We ran HSE06 on a Sc<sub>Si</sub> center in Si<sub>2</sub>N<sub>2</sub>O in Cmc2<sub>1</sub> (net charge +1, spin quantum number 1, approx. C1 local symmetry) and found that its spin population summed over all N atoms is 1.88 electrons, its spin population summed over all O atoms is 0.14 electrons, its spin population summed over all Sc atoms is -0.01 electrons and its spin population summed over all Si atoms is -0.01 electrons.